## clean TiN (100) facet, reaction C7H5O2* → C7H5O* + O* at a full inhibitor layer of benzoic acid (bound by PhCOOH → C7H5O2* + ½ H2; 5.6 per nm²), 1.78 nm² cell
RPBE//r2SCAN+rVV10 results
remark: r2SCAN+rVV10 missed its lab check on layers' densities and losses
activation barrier: 2.92 eV

## 2×1 reconstruction of Si(100) with one NH2 and one H coadsorbed on each dimer and NH2 at the same end of every dimer in a row, reaction Si-H* + HfCp(NMe2)3 → Si-Hf(C5H5)(NMe2)2* + HNMe2 (HfCp(NMe2)3 = (cyclopentadienyl)tris(dimethylamido)hafnium), 1.18 nm² cell
HSE06-D3(BJ)//r2SCAN+rVV10 results
remark: r2SCAN+rVV10 missed its lab check on barriers; a lower path may exist
activation barrier (from the adsorbed state): 0.79 eV
transition-state energy (relative to the separated reactants): -0.03 eV

## pristine Mo(110), reaction MoO2Cl2 → MoO2Cl2* (between the inhibitors) at a full inhibitor layer of butanethiol (bound by BuSH → C4H9S* + ½ H2; 5.9 per nm²), less one molecule per cell,, 1.54 nm² cell
rev-vdW-DF2//r2SCAN+rVV10 results
remark: not checked against measurements; the adsorbed precursor is ionized, so this holds only at about one per cell; the top may be a constrained point on the way into the layer
activation barrier (from the adsorbed state): 0.32 eV

## bare Ru(0001), reaction Co(CO)3(NO) → Co(CO)3* + NO*, 1.01 nm² cell
RPBE//r2SCAN+rVV10 results
remark: r2SCAN+rVV10 missed its lab check on barriers; the saddle may be that of another motion
activation barrier (from the adsorbed state): 0.32 eV
transition-state energy (relative to the separated reactants): -1.08 eV

## Cu2O(100) with 5.6 bridging OH/nm² standing in for copper's native oxide, carrying the product of the reaction O-H* + WCl5 → O-WCl4* + HCl, reaction WCl4* + H2 → WHCl3* + HCl, 1.43 nm² cell
optB88-vdW//r2SCAN+rVV10 results
remark: not checked against measurements
activation barrier (from the adsorbed state): 1.18 eV
transition-state energy (relative to the separated reactants): 1.24 eV
reaction energy (from the separated reactants to the adsorbed products): 0.89 eV
reaction energy (from the separated reactants to the separated products): 1.33 eV
desorption energy of the gaseous product: 0.44 eV

## pristine Co(0001), reaction C2H5O* + H2 → EtOH + H* at a full inhibitor layer of ethanol (bound by EtOH → C2H5O* + ½ H2; 5.4 per nm²), 1.47 nm² cell
r2SCAN+rVV10 results
remark: this method missed its lab check on layers' densities and losses; a bond of the adsorbed molecule is much longer than in the gas
activation barrier (from the adsorbed state): 0.58 eV

## a-Al2O3 surface covered with fluorine at 7.2 atoms/nm², reaction Ru(PhEt)(Et-chd) → Ru(PhEt)* + Et-chd (Ru(PhEt)(Et-chd) = (1-ethyl-1,4-cyclohexadiene)(ethylbenzene)ruthenium), 1.11 nm² cell
HSE06-D3(BJ)//r2SCAN+rVV10 results
remark: r2SCAN+rVV10 missed its lab check on barriers; a higher saddle may lie on the way; a lower path may exist; crowded by its periodic images; one patch of a glass that a learned potential made; the saddle may be that of another motion; the slab has a lower form
activation barrier (from the adsorbed state): 2.21 eV
transition-state energy (relative to the separated reactants): 0.65 eV

## hydroxylated monoclinic ZrO2(-111), with 4.5 bridging OH per nm², carrying the product of O-H* + Mo(NtBu)2(NMe2)2 → O-Mo(NtBu)2(NMe2)* + HNMe2, reaction Mo(NtBu)2(NMe2)* + H2 → MoH(NtBu)2* + HNMe2, 1.33 nm² cell
HSE06-D3(BJ)//r2SCAN+rVV10 results
remark: not checked against measurements
activation barrier (from the adsorbed state): 1.73 eV
transition-state energy (relative to the separated reactants): 1.61 eV
reaction energy (from the separated reactants to the adsorbed products): -0.20 eV
reaction energy (from the separated reactants to the separated products): 0.74 eV
desorption energy of the gaseous product: 0.94 eV